Simulation summary

Compound; Space group; System; Theory; Strain energy per atom [meV atom⁻¹]; Uniaxial stress (tension positive) [GPa]
InSiS3; P-31m, trigonal; +3% uniaxial strain along [1-100], other dimensions held; MACE-MPA-0+D3(BJ) (machine-learned potential); 6.280; 2.969